{"formula": "rhombohedral Mg₆Zn₇InTe₇Se₇", "sg": "R3, #146", "case": "carriers: electrons", "xc": "HSE06 without spin-orbit coupling, at 300 K", "m*_DOS (electrons, HSE06, no SOC) [m₀]": 0.38}